Calculated properties

Compound, Space group, System, Functional, Remark, Result
Be2PN3, C2221, -, derived from the RPA on formation and cohesion (on PBEsol's orbitals), -, formation energy per nitrogen atom in the random phase approximation -2.13 eV
potassium hexabromopalladate, Fm-3m, -, PBE, -, ΔHf -0.96 eV atom⁻¹
Cs2CrF4, P4/mmm, -, HSE06, -, maximum on-site magnetic moment 2.92 μ_B; saturation magnetisation μ_0M_s 0.00 T; energy of the lowest non-ferromagnetic order relative to the ferromagnetic state -44 meV per magnetic atom
Cs2Co2O5, R-3m, -, r²SCAN+rVV10, -, maximum on-site magnetic moment 2.63 μ_B; saturation magnetisation μ_0M_s 0.00 T; energy of the lowest non-ferromagnetic order relative to the ferromagnetic state -557 meV per magnetic atom
BaSn2As2, P63/mmc, spin-unpolarized, r²SCAN, -, modulus of rigidity 29 GPa; modulus of elasticity 70 GPa
La3Fe2Mo2O13, I4/mmm, -, "a learned potential, which relaxed it where DFT didn't", -, MLIP-optimized volume 12.07 A^3/atom; energy of formation from structural optimisation using only a machine-learning force field -2.662 eV atom⁻¹; energy above the convex hull after relaxation with a machine-learned potential alone 73 meV atom⁻¹
Ba2TiReO6, Pmma, -, r²SCAN+U, -, maximum on-site magnetic moment 1.13 μ_B; saturation magnetisation μ_0M_s 0.00 T; energy of the lowest non-ferromagnetic order relative to the ferromagnetic state -392.4 meV per magnetic atom
Sc6IrTe2, P-62m, -, r²SCAN, -, ΔHf -0.91 eV atom⁻¹
NaAlSe2, I4/mcm, -, r²SCAN, -, magnetic moment 0.00 μB/atom
Hf4Rh7Ga6, Im-3m, -, r²SCAN, -, magnetic moment 0.00 μB/atom
Pd3Zn, Pm-3m, -, r²SCAN, -, magnetic moment 0.00 μB/atom
Ca4FeO5, R-3m, -, r²SCAN+U+rVV10, the magnetic order is undecided, maximum on-site magnetic moment 3.55 μ_B; energy of the lowest non-ferromagnetic order relative to the ferromagnetic state -0.2 meV per magnetic atom